Calculated properties

hybrid DFT (HSE06) gives the •Si≡N3 defect near the interface of Si3N4 on polar-face GaN (5.1 Å into the amorphous Si3N4 from interface 2, the N face, (000-1), of GaN against Si3N4, total charge 0, reaction: among the atoms of Si-H + NH3, a step that breaks Si-H, Si-H and N-H and forms Si-H, Si-H and H-N) (remark: one path at one site in one model; not checked against measurements) a reactant-state energy measured from the neutral passivated site and a gas-phase NH3 molecule at infinite separation of 0.71 eV and a FS energy vs. lone neutral passivated center and NH3(g) of 0.71 eV.
optB88-vdW//r2SCAN+rVV10 predicts that tricarbonyl(cycloheptatriene)molybdenum adsorbed on a full inhibitor layer of acetic acid (bound by AcOH + NH2* → C2H3O2* + NH3; 4.3 per nm²) on amorphous Si3N4 with 4.3 NH2 and 4.3 NH per 100 Å² of surface (1.16 nm² cell) (remark: not checked against measurements; one patch of a glass that a learned potential made; the slab has a lower form) has a molecular ΔE_ads (negative for binding) of -1.07 eV.
PBE0-D3(BJ)//ωB97X-D3(BJ) predicts that the gas-phase dissociative electron attachment e⁻ + SnH(NMe2)2 → SnH(NMe2) + NMe2⁻ (remark: not checked against measurements) has an Eth (thermochemical, 0 K) of 0.59 eV.
transition-state theory on r2SCAN+rVV10 gives the reaction [C12H28NSi]* + Hf(NMe2)4 → NMe2* + [C12H28NSi]Hf(NMe2)3* (Hf(NMe2)4 = tetrakis(dimethylamido)hafnium) at a full inhibitor layer of (dimethylamino)dimethyl(octyl)silane (bound by SiMe2(nOct)(NMe2) → SiC12H28N* + ½ H2; 1.3 per nm²) on clean (111) surface of copper (1.48 nm² cell, gas at 10 Pa) (remark: not checked against measurements; an unconfirmed saddle; with estimated vibrations) a log10(ν / s⁻¹) of the reaction out of the adsorbed state at 250 °C of 9.9 and a log k (base 10, k in s⁻¹) for the surface reaction from the adsorbed state at 250 °C of -8.5.
r2SCAN+rVV10 + spin-orbit coupling gives an H atom at an interstitial site inside a suspended 2H-MoSe2 monolayer (remark: such values missed their lab check) a (1+/0) defect level above the top of the valence band of 0.95 eV, a (1+/0) defect level below the bottom of the conduction band of 0.51 eV, a (+1/0) charge transition level relative to the vacuum level of -4.53 eV, a (0/1−) defect level above the top of the valence band of 1.69 eV, a (0/1−) defect level below the bottom of the conduction band of -0.23 eV and a (0/-1) charge transition level relative to the vacuum level of -3.79 eV.
BEEF-vdW on rev-vdW-DF2 geometries gives an ordered monolayer of the phosphonic acid C8H19O3P (R-PO(OH)2 → RPO3H* + H*, R = octyl, H* on a surface anion) on bare rutile TiO2(110) (remark: not checked against measurements; sensitive to the slab's thickness; a small difference, which magnifies errors; at one density or more, not every molecule is bonded to the surface; at one density or more, protons moved, so the layer isn't quite the equation's product) a grafting energy per additional molecule between grafting densities of 3.49 and 5.23 nm⁻² (negative = favourable) of -0.7 eV.
r2SCAN + a Boltzmann size-effect model predicts that Heusler MgNi2Sn ((111) top surface, current in that plane and perpendicular to [10-1], single crystal with fully diffuse surfaces) (remark: not checked against measurements; its bulk resistivity comes from a calculation that missed its lab check) has a 295 K resistivity of a square nanowire, 5 nm × 5 nm cross-section of 25.1 uOhm cm, a 295 K resistivity of a square nanowire, 10 nm × 10 nm cross-section of 17.1 uOhm cm and a 295 K resistivity of a square nanowire, 20 nm × 20 nm cross-section of 12.8 uOhm cm.
HSE06 on r2SCAN geometries gives diamond (space group Fd-3m) doped with 1.56 at.% substitutional nitrogen on carbon sites (2.8×10²¹ atoms/cm³) (periodic array of neutral dopants, at the undoped r2SCAN lattice, site symmetry 3m, no spin-orbit coupling) (remark: not checked against measurements) a percentage contribution of nitrogen to the conduction band minimum (CBM) of 5.0 % and a CB edge exchange splitting (minority spin minus majority spin) of -0.284 eV.
LAK on r2SCAN geometries predicts that an In atom (bonded to 5 O; 3.54 Å from the defect) at an O vacancy (charge +2; the missing O was bonded to 2 In and 1 Zn; nearest metals In at 2.2 Å, Zn at 2.3 Å, In at 2.4 Å, Ga at 3.2 Å and In at 3.5 Å) in amorphous InGaZnO4 of low density (4.75 g/cm³) (remark: such values missed their lab check, which had only other elements; a learned potential made the glass; includes a lasting rearrangement of the glass) has a ¹¹⁵In quadrupolar coupling constant C_Q of 349 MHz.
rev-vdW-DF2 predicts that Co(acac)2 adsorbed on Co/Si-terminated CoSi2(110) (acac: acetylacetonate) has a shortest Co–Si bond length between adsorbate and surface of 2.31 Å, a shortest cobalt-cobalt bond from adsorbate to surface of 2.73 Å, a shortest C–Co bond length between adsorbate and surface of 2.15 Å, a shortest O–Si bond length between adsorbate and surface of 1.79 Å, a shortest C–Si bond length between adsorbate and surface of 1.94 Å and a length of the longest C-C bond within the adsorbed species of 1.52 Å.
r2SCAN with HSE06 band edges predicts that Fe on B's site in BN (F-43m) (remark: this method missed its lab check on levels) has a ZPL energy for hole capture by the -1 charge state of 3.57 eV, a lattice relaxation energy for hole capture by the -1 charge state of 0.40 eV, an average phonon energy ⟨ħω⟩ for hole trapping at a defect of charge -1 of 138 meV, a lower bound to the Huang-Rhys S factor for hole capture at a centre in charge state -1 of 2.9, a classical NMP hole-capture barrier (initial charge state -1) of 6.33 eV and an emission bandwidth at 300 K for hole capture by a center of charge -1 of 0.55 eV.
transition-state theory on r2SCAN+rVV10 gives the reaction BuPO3H2 → O2P(OH)Bu* + H* (by O-H scission; BuPO3H2 = butylphosphonic acid) on amorphous HfO2 with 6.7 OH per nm² (1.19 nm² cell, gas at 10 Pa) (remark: this method missed its lab check on sticking probabilities; a lower path may exist; one patch of a glass that a learned potential made; with estimated vibrations) a log10(ν / s⁻¹) of the reaction out of the adsorbed state at 250 °C of 12.7 and a log k (base 10, k in s⁻¹) for the surface reaction from the adsorbed state at 250 °C of 12.9.